Simulation summary

| Crystal | Symmetry | System | Theory | Remark | Result |
|---|---|---|---|---|---|
| surface reaction CH3CHCHC(CH3)O_ads → CH3CCHC(CH3)O_ads + H_ads on CoSi2(110), Co/Si termination | - | - | harmonic transition-state theory on RPBE//rev-vdW-DF2 | - | decadic logarithm of the forward rate coefficient in s⁻¹ at 200 °C 4.0; decadic logarithm of the forward rate coefficient in s⁻¹ at 300 °C 5.7; decadic logarithm of the forward rate coefficient in s⁻¹ at 400 °C 6.8; log10 k_b (s⁻¹ per site, unit coverages) at 300 °C 6.6; log10 of the reactive uptake coefficient per gas-surface collision at T = 300 °C -8.1 |
| shorted capacitor of polar (Pca21) Hf0.5Zr0.5O2 (001) on Ti-ended TiN(111) and under RuAl(110) | - | 8 cation planes thick, ordered alloy, rock-salt TiN and CsCl-type RuAl strained to fit the film, abrupt single-domain model, polarization counted from cubic fluorite, at the bottom electrode | RPBE on r2SCAN+rVV10 geometries | the same calculation in r2SCAN+rVV10 missed its lab check; includes any change in the interface's bonding | Δφ_Bn on switching P from pointing toward the electrode to pointing away from it 0.59 eV |
| cubic gallium aluminum arsenide (Ga7AlAs8) | F-43m | Ba_Ga, ordered alloy, 24g, As×4 at 2.46 Å on average | HSE06 hybrid DFT | not checked against measurements | highest stable charge state 1 e; lowest stable defect charge state -1 e |
| HfSiO4 (amorphous) | - | reaction Hf-O + HBr → Hf-Br + H-O of one molecule with one Hf-O bond, attack at Hf in 5-fold O coordination, leaving O attached to 1 Si and 1 Hf with a bond angle of 109°, at one 1.99 Å bond selected for a low-energy TS | rev-vdW-DF2 on r2SCAN+rVV10 geometries | not checked against measurements; a learned potential made the glass; the search is unsure in glasses with a metal | E(pre-reaction complex) − E(empty glass) − E(free molecule) -0.41 eV |
| monoclinic (P21/c) HfO2 with Y on 9.38% of the cation sites and V on 9.38% of the cation sites | - | stress-free, one quasi-random Hf26Y3V3O64 cell | r2SCAN+rVV10 | - | effective CN of O 3.1; mean bond length of oxygen atoms 2.079 Å |
| bare Pd(111) surface | - | ordered monolayer of the amine C18H39N (R-NH2 → RNH2*, R = octadecyl), 4.36 molecules/nm², 2 per cell | rev-vdW-DF2 | r2SCAN+rVV10's magnetism here may be an artefact | gauche defect count of the molecular tails 0 per cell; average number of bonds formed with the substrate 1 per molecule; average length of the bonds between the molecule's nitrogen and surface palladium 2.19 Å |
| amorphous ZrSiO4 | - | reaction Zr-O + NH3 → Zr-NH2 + H-O of one molecule with one Zr-O bond, lowest found in a search over such bonds | rev-vdW-DF2 on r2SCAN+rVV10 geometries | barely checked against measurements; a learned potential made the glass; probably about 0.2 eV too low, to judge by coupled cluster on molecules; the search is unsure in glasses with a metal; the attacked bond doesn't fully break | energy of the transition state with respect to the separated reactants (free molecule and glass) 0.24 eV |
| otherwise H-saturated Ge(110) | - | reaction GeH3* + H* → GeH2* + H2(g) (elimination from an adsorbed fragment; the group's H leaves with the other site's H) at two bonded surface atoms (Ge-GeH3 and Ge-H), surface supercell of 1.36 nm² | HSE06-D3(BJ)//r2SCAN+rVV10 | not checked against measurements | activation energy barrier (E_a) 1.94 eV |